Calculated properties

a Si vacancy near the interface of pseudomorphic Si on Si0.75Ge0.25(001), 2.1 Å into the Si0.75Ge0.25 from interface 1, at a site bonded to 4 Si
functional: HSE06
remark: one site in one model; one charge is only metastable; a nearby site is lower; a lower state of another sort isn't counted; this method missed its lab check
E_T,vert(+2→+1) − E_V(Si0.75Ge0.25): 0.00 eV
lattice relaxation energy following the vertical +2 → +1 transition: 0.12 eV
mass-weighted structural difference between the equilibrium geometries in charge states +2 and +1: 4.3 amu^½ Å

vacant Si site near the interface between a SiO2 overlayer and Si0.75Ge0.25(110) constrained to the in-plane lattice of Si, 6.7 Å into Si0.75Ge0.25 from interface 1, local environment 2 Ge + 2 Si
functional: HSE06
remark: one site in one model; one charge is only metastable; this method missed its lab check
E_T,vert(+1→0) − E_V(Si0.75Ge0.25): 0.12 eV
lattice relaxation energy following the vertical +1 → 0 transition: 0.42 eV
mass-weighted structural difference between the equilibrium geometries in charge states +1 and 0: 12.4 amu^½ Å